Calculated properties

With DFT-PBEsol, we obtain for Cu substituting for Si at the (103)[010] symmetric tilt grain boundary in C11b WSi2 (one solute atom per 1.00 nm²) (remark: not checked against measurements) a solute binding energy at the most stable site relative to a substitutional site in bulk WSi2, negative if bound of -0.80 eV.